DFT results

Li2ZnF4 (P4122), (001) face
functional: r²SCAN
surface energy σ: 0.56 J m-2

Pb8HfZr4Ti3O24 (I4mm), (001) face
functional: r²SCAN
remark: may be polar
surface energy σ: 1.44 J m-2

CsCeS2 (R-3m), (0001) face
functional: r²SCAN
surface energy σ: 0.40 J m-2

LiHgAsO4 (Pnma), (210) surface
functional: r²SCAN
remark: perhaps lowered by a distortion
surface energy σ: 0.50 J m-2

C14 NbMn2, (21-30) face
functional: r²SCAN
surface energy σ: 2.38 J m-2

Na3InBi2 (P21/c), (10-1) surface
functional: r2SCAN+rVV10
surface energy σ: 0.49 J m-2

LuYO3 (P3m1), (11-20) face
functional: r²SCAN
surface energy σ: 1.67 J m-2

cubic perovskite BaMoO3 (Pm-3m), (210) surface
functional: PBEsol
surface energy σ: 1.48 J m-2

Bi3SbS6 (P21/m), (10-3) face
functional: r2SCAN+rVV10
surface energy σ: 0.32 J m-2

Sr3Ga3SbSi2O14 (P321), (11-21) face
functional: r²SCAN
remark: may be polar
surface energy σ: 1.27 J m-2

27R-carborundum, (01-12) face
functional: r2SCAN+rVV10
remark: may be polar
surface energy σ: 3.51 J m-2
observed: SiC (hexagonal, P63mc): mean surface energy 3 J/m²

NdNi2Ge2 (I4/mmm), (001) surface, no spin
functional: r²SCAN
surface energy σ: 1.43 J m-2

AgCuZnSnTe4 (I-4), (114) face
functional: r2SCAN+rVV10
remark: may be polar
surface energy σ: 0.52 J m-2

Zr4CuGe (I422), (103) face
functional: r²SCAN
surface energy σ: 1.95 J m-2

La3NiPt (P21/m), (101) surface
functional: r²SCAN
surface energy σ: 0.77 J m-2

Zr6FeAl2 (P-62m), (11-20) face, spin polarization neglected
functional: PBEsol
surface energy σ: 1.79 J m-2